First-principles data

GGA-PBEsol predicts that a (11-20)-oriented surface of Zr<sub>2</sub>CSe [R-3m] (5.2 Å film) has an average nearest-neighbour interatomic distance of 2.377 angstrom, a film thickness measured between the outermost atomic centers of 4.088 angstrom and a shortest interatomic distance of 2.212 angstrom. revPBE predicts that a (11-20)-oriented surface of Zr<sub>2</sub>CS MAX phase (8.5 Å film) has a workfunction of 2.8 eV. r²SCAN predicts that a (100)-oriented surface of FeCo<sub>2</sub>Ni<sub>2</sub> [C2/m] (14.2 Å film) (remark: doubtful: it includes the strain energy of another functional's geometry) has a surface formation energy of 2.6 J m-2. GGA-PBE gives a (001)-oriented surface of scheelite HfGeO<sub>4</sub> (5.3 Å film) an E<sub>vac</sub> − E<sub>CBM</sub> of 4.1 eV. r²SCAN gives LiHf<sub>2</sub>Rh<sub>4</sub>In [R-3m] a density of states N(E) averaged over approximately E<sub>F</sub> ± 0.4 eV of 0.245 states/eV per atom. HSE06@PBE predicts that a (001)-oriented surface of aragonite-type PbCO<sub>3</sub> (8.6 Å film) has an E<sub>vac</sub> − E<sub>CBM</sub> of 2.3 eV. GGA-PBEsol predicts that ordered Ga<sub>0.4</sub>Al<sub>0.6</sub>P<sub>0.8</sub>As<sub>0.2</sub> [Cm] has a unit-cell parameter a of 12.89 angstrom, a unit-cell parameter b of 3.888 angstrom, a c-axis length of 9.526 angstrom, a crystal density of 3.349 g cm⁻³, an average nearest-neighbour interatomic distance of 2.371 angstrom and a conventional unit cell angle β of 119.5 °. GGA-PBEsol gives tungsten on the tantalum site in TaPbSe<sub>2</sub> [P-6m2] (25% W) (remark: doubtful) a density of states N(E) averaged over approximately E<sub>F</sub> ± 0.4 eV of 0.249 states/eV per atom. r2SCAN+D3(BJ)-ATM predicts that phosphorus on the selenium site (site 1 of 2) in Cd<sub>3</sub>S<sub>2</sub>Se [Cm] (1 in 6) has a calculated maximum gap around the Fermi energy of 1.212 eV and a calculated energy gap between occupied and unoccupied states of 0.000 eV. GGA-PBEsol predicts that BaHgPb [C2/m] has a calculated band-gap energy of 0.0 eV. PET-OMat-S (machine-learned potential) gives Cs2HgCl4 [P21] a formation energy of -1.6 eV/atom. PET-OMat-S (machine-learned potential) predicts that a neutral lanthanum-on-cobalt antisite defect in LaCo<sub>2</sub>B<sub>2</sub> [I4/mmm] (25-atom cell, from the pure elements) has a defect formation enthalpy ΔH<sub>f</sub> of 6.4 eV. revPBE predicts that ScTaN<sub>2</sub>O [Cmmm] (remark: doubtful: it includes the strain energy of another functional's geometry) has a formation energy of -1.8 eV/atom. DFT-LDA gives a neutral oxygen interstitial defect in ordered Sc<sub>0.4</sub>In<sub>0.4</sub>Ga<sub>0.2</sub>N [R3m] (30-atom cell, from the pure elements) a defect formation enthalpy ΔH<sub>f</sub> of -0.3 eV. GGA-PBE gives a (001)-cut slab of MgMnGe (about 13 Å thick, with Al for the outermost Mg) a magnetic moment per atom of 0.7 μB per atom. r2SCAN+D3(BJ) gives TaAs [I4<sub>1</sub>md] a bulk modulus B of 194 GPa.